Computed values

Calculations on the elementary step Mo(NH$_{2}$)F* + H* → Mo(NH$_{2}$)* + HF* on β-Mo$_{2}$N(001) with mixed Mo/N termination with r2SCAN+rVV10//rev-vdW-DF2 (remark: this method puts whole depositions too far uphill) yield a reaction energy with each species adsorbed separately of 2.24 eV.
With r2SCAN+rVV10, we obtain for the reaction RuO4 → RuO3* + O* at a full inhibitor layer of butylamine (bound by BuNH2 → C4H10N* + ½ H2; 5.6 per nm²) on bare (100) face of TiN (simulation cell cross-section 1.78 nm²) (remark: not checked against measurements; other bonds change too; the inhibitors move aside, over an unknown barrier) a final-state energy with products adsorbed, relative to reactants at infinite separation of -5.82 eV.